Computed values

Formula  Space group  System  Functional  Density of states N(E) averaged over approximately E_F ± 0.4 eV [states/eV per atom]
Y2IrRh3Ge4  C222  Bi substituting for Ge (next to 1 Ge and 4 Rh), 1 in 12  r2SCAN  0.447
PtAu₁₅  P6̄m2  neutral vacancy on the Au sublattice (V(Au)) (site 1 of 5), 32-atom cell  BEEF-vdW  0.302